Calculations on MoSe2 (4 layers, stacking AbA/BaB/AbA/BaB) (atomic planes listed from the bottom, A/B/C for anions and a/b/c for cations) with optB86b-vdW (remark: not checked against measurements) yield a unit-cell parameter frozen at the single-layer value of 3.291 Å, an E_b per interface of 25.35 meV/Å^2, a potential step (top vacuum minus bottom vacuum) of 0.0 mV and a 2D polarization P_z (+z upward, normal to the layers) of 0.000 pC/m.
With r²SCAN+rVV10, we obtain for a 3-layer stack of MoS2 in AbA BcB CaC stacking (sites lettered from the bottom, anions in capitals) a unit-cell parameter frozen at the single-layer value of 3.171 Å, a potential step (top vacuum minus bottom vacuum) of -110.2 mV and a 2D polarization P_z (+z upward, normal to the layers) of -0.976 pC/m.
With optB86b-vdW, we obtain for a 4-layer stack of WSe2 in AbA CaC AbA BaB stacking (sites lettered from the bottom, anions in capitals) (remark: not checked against measurements) a unit-cell parameter frozen at the single-layer value of 3.297 Å, an E_b per interface of 24.99 meV/Å^2, a potential step (top vacuum minus bottom vacuum) of -0.1 mV and a 2D polarization P_z (+z upward, normal to the layers) of -0.001 pC/m.
With DFT-LDA, we obtain for a parallel bilayer of H-MoTe2 sliding from AbA BcB to AbA CaC stacking (at +4% biaxial strain, sites lettered from the bottom, anions in capitals) (remark: not checked against measurements) an in-plane lattice parameter a constrained to the monolayer value with the stated strain applied of 3.603 Å, a change in the potential step ΔV = V(vacuum above) − V(vacuum below) of 188.5 mV, a switchable vertical polarization in 2D (half the absolute difference in areal dipole density between the two states) of 0.835 pC/m, an interlayer slip barrier of 33.90 meV per unit cell, an E_barrier/A for interlayer sliding of 3.015 meV/Å^2 and a maximum interlayer shear stress of 743 MPa.